crystal, symmetry, system, method, remark, result
elementary step Al(CH3)Cl2* + * → Al(CH3)Cl* + Cl* on NiAl(100) with Al termination, -, -, harmonic transition-state theory on rev-vdW-DF2, this method missed its lab check on barriers, "log10 of the forward rate constant in s⁻¹ at 200 °C 10.5; log10 of the forward rate constant in s⁻¹ at 300 °C 10.9; log10 of the forward rate constant in s⁻¹ at 400 °C 11.3; log10 of the reverse rate constant in s⁻¹ at 300 °C, per site at unit coverages 10.9; reactive sticking coefficient at 300 °C (log10) 0.0"
the reaction SiH2I2* → SiH2I* + I* on Si-terminated CoSi2(111) precovered with 3.6 CO per nm², -, 1.12 nm² cell, rev-vdW-DF2, this method missed its lab check on clean surfaces' barriers; any barrier to entering the layer is left out, saddle-point energy with respect to the gaseous reactant -0.19 eV
Co atom inserted into amorphous La2O3, -, averaged over the lowest-energy site in each cell, r2SCAN+rVV10 on r2SCAN geometries, not checked against measurements; a learned potential made the glass; charge or spin leaves the guest in some cells; an electronic state is unsure, charge-state transition level (3+/2+) referenced to the VBM 0.63 eV
PtAl2, Fm-3m, "dissolved La, rich limits set by the pure elements or spontaneous vacancies, ignoring other compounds", r2SCAN meta-GGA, this method missed its lab check; may not be converged with the cell's size; this route is in doubt, "equilibrium activation energy for diffusion by the Al vacancy mechanism, relative to its most stable site (Pt-rich limit) 0.91 eV; equilibrium activation energy Q for diffusion via Al vacancies in the Al-rich limit, measured from its lowest-energy site 3.08 eV"
Ni2Si, "Pnma, no. 62", "P at a vacancy trap on the Ni sublattice, P–vacancy complex on the most favourable inequivalent Ni site, 8-fold Ni coordination, with one Si displaced from its own site into an Ni site, with vacancy formation, P drawn from PH3 giving off H2, Ni reservoir the pure element", r2SCAN meta-GGA, not checked against measurements, solution energy E_sol excluding zero-point energy 2.05 eV; zero-point-corrected energy of solution ΔE_sol 1.88 eV
OsAl, Pm-3m, "Os migration by the vacancy mechanism, self-diffusion", PBEsol on r2SCAN geometries, not checked against measurements; an upper bound; activation energies built on it missed their lab check, barrier to long-range 3D migration 2.98 eV
2H-MoTe2, -, interstitial Ni, r2SCAN+rVV10, -, "net atomic charge of Ni from Bader analysis, defect charge state +1 0.00 e; net atomic charge of Ni from Bader analysis, defect charge state 0 -0.05 e"
BH2 on Ru(10-15) in the presence of preadsorbed acac (1.8 ligands/nm²), -, "1.69 nm² cell, acac: acetylacetonate", rev-vdW-DF2, this method missed its lab check on clean surfaces, "formation energy (reference species: BH3(g), H2(g)) -3.05 eV"
corundum (Al2O3), -, "Mg-Mg pair (Mg_Al–Mg_Al), charge 0, spin 1, about Ci symmetry, nucleus: O with 2 Al at 1.84 to 1.96 Å and 2 Mg at 2.01 to 2.25 Å, with the most spin, mean of 2 alike", r2SCAN on HSE06 geometries, -, nuclear quadrupole coupling constant of ¹⁷O -10.6 MHz; net unpaired spin inside the atomic Voronoi polyhedron 0.609 electrons
"tetragonal Al:ZrO2 (space group P42/nmc) with 6.25% Al on the cation sublattice, 1.56% compensating vacancies on the O sublattice and sequential dopant filling of adjacent cation layers perpendicular to the polar phase's c axis", -, "variable-cell relaxation to zero stress, Zr30Al2O63 supercell", HSE06 hybrid DFT, not checked against measurements, theoretical band gap (counting any defect levels) 5.49 eV
ferroelectric LiTaO3, -, Be replacing Ta, DD-RSH-CAM, this charge state isn't settled, "d_min(Be–O), q = 0 1.58 Å; off-centre displacement of the Be atom at charge 0 0.86 Å; d_min(Be–O), q = -3 1.55 Å; off-centre displacement of the Be atom at charge -3 1.00 Å"
"HfO2(-111) (monoclinic, clean surface)", -, "band of the symmetric C-H stretch of CH3 bonded to Si (the higher in wavenumber of 2 such; one mode per cell) at the reacting site after the step SiMe2(NMe2)2 → SiMe2(NMe2)* + NMe2*, lateral cell size 1.3 nm²", DFT (PBEsol), not checked against measurements; the product may have lower forms, IR intensity per cell with the field normal to the surface 0.1 km/mol
polar Pca2₁ Hf0.5Zr0.5O2 with anion-site C at 1.56% and charge-compensating O vacancies at 1.56% of the O sites, -, "zero stress, one Hf16Zr16CO62 special quasirandom structure (SQS)", DFT-LDA, not checked against measurements, tr(ε_∞)/3 5.49
gaseous SnF2(NH2), -, name: amidodifluorotin, binary-encounter-Bethe (BEB) theory on G0W0 levels//ωB97X-D3(BJ), not checked against measurements, E(σ_max) for electron-impact ionization 88 eV
amorphous indium-gallium oxide (2:1 In:Ga), -, "O atom (bonded to 2 In and 1 Ga; 2.91 Å from the defect) at an O vacancy holding two H (charge +2; as one H on metal and a hydroxyl; the missing O was bonded to 2 In and 2 Ga; nearest metals Ga at 1.8 Å, Ga at 1.9 Å, In at 2.7 Å, In at 3.2 Å and Ga at 3.5 Å)", r2SCAN meta-GGA, "not checked against measurements; a learned potential made the glass; includes a lasting rearrangement of the glass; without the cell's charged background, about 0.2 eV higher per unit of positive charge; with the core hole its sign may differ", initial-state O 1s core-level binding energy shift relative to the O average in the defect-free film 0.32 eV; initial-state ΔBE(O 1s) vs. the same atom without the defect 0.04 eV
anatase-phase TiO2 with 2 Al substituted for Ti and 1 O atom removed in a cell of 12 formula units, -, "P1, one SQS, σ_ij = 0, ideal anatase frame with a ≤ b", DFT-LDA, the same calculation in r2SCAN+rVV10 missed its lab check, ω_soft (E ∥ a) 481 cm⁻¹; fractional soft-mode contribution to ε_ion along c 0.14
hexagonal GeO2, -, "N-Y pair (N_O–Y_Ge), charge +1, spin 1/2, about C1 symmetry, nucleus: Ge with 4 O at 1.70 to 1.84 Å, 2.73 Å from the atom with the most spin", HSE06 hybrid DFT, "a lower, rearranged state exists; the isotropic part lacks core polarization", a_iso(⁷³Ge) 5.50 MHz; ⁷³Ge axial hyperfine parameter b (defined by A∥ = a + 2b) -0.24 MHz
fluorite CaF2, -, "interstitial Cr diffusion, path: the lowest for long-range travel, charge +3", DFT (PBEsol), the supercell may bias an open shell's anisotropy; not checked against measurements, "strain derivative of the migration barrier for biaxial strain in the (001) plane (tensile positive), minimum over orientations -77 meV/%; biaxial strain sensitivity of the activation energy for migration, (001) plane, tension positive, signed maximum over orientations 2 meV/%; (∂E_m/∂ε)_min over orientations, uniaxial stress along [110], tension positive -90 meV/%; largest (most positive) strain coefficient of the migration energy among orientations, under uniaxial tension along [110] 55 meV/%"
MgZnO2, Pmc21, "Si on Zn's site, an ordered alloy, with the pure elements as reservoirs", rev-vdW-DF2 with HSE06 band edges, not checked against measurements, formation energy ΔE_f with the Fermi level at the center of the bandgap -3.87 eV; equilibrium charge state for a mid-gap Fermi level 2 e
C, "Fd-3m, no. 227", "Al-O pair (Al_C–O_C), charge -2, spin 1/2, about C1 symmetry, nucleus: C with 3 C at 1.48 to 1.49 Å, with the most spin", PBEsol on HSE06 geometries, -, A_iso(¹³C) 125 MHz; b(¹³C) (where A∥ = a + 2b) 58.8 MHz; net unpaired spin inside the atomic Voronoi polyhedron 0.494 electrons
CH3C(O)CHC(CH2)O* → CH3CCHC(CH2)O* + O* on the Ni/Si-terminated NiSi(010) surface (lattice parameters b < a < c), -, -, RPBE//rev-vdW-DF2, not checked against measurements, "surface reaction energy ΔE, each adsorbate in its own cell -0.71 eV"
organosilicate glass (SiCOH) with CH3/Si = 1 (Si22C22O33H66 model), -, "reaction Si-CH3 + HBr → Si-Br + CH4 of one molecule with one Si-CH3 bond, typical-bond average, N = 3", r2SCAN+rVV10, "barely checked against measurements; the glass is a bond-switching model; probably about 0.2 eV too low, to judge by coupled cluster on molecules", barrier height ΔE‡ relative to the infinitely separated molecule and glass 1.53 eV; E_TS − E(lowest state of the molecule beside the bond) 1.77 eV
"TiN/o-Hf0.5Zr0.5O2/TiN stack in short circuit ((001)-oriented Pca2_1 film, Ti-terminated (111) electrodes)", -, "8 cation planes thick, ordered alloy, rock-salt TiN strained to fit the film, abrupt single-domain model, polarization counted from cubic fluorite, with Al in place of the metal of the electrode's first plane at its top interface, at the top electrode", RPBE on r2SCAN+rVV10 geometries, the same calculation in r2SCAN+rVV10 missed its lab check; electrons in the film probably pin an interface's barrier; includes any change in the interface's bonding, Φ_n(P away from electrode) − Φ_n(P toward electrode) 0.49 eV
Ta(110) at a terrace loading of 4.9 Cl/nm², -, "etch step *TaCl2 + *Cl → TaCl3(g) (the Ta is an adatom, and takes Cl from the terrace), lateral cell area of 1.23 nm²", rev-vdW-DF2//r2SCAN+rVV10, not checked against measurements; a higher saddle may lie on the way; the product is barely a minimum, E_TS − E_products(ads) 0.03 eV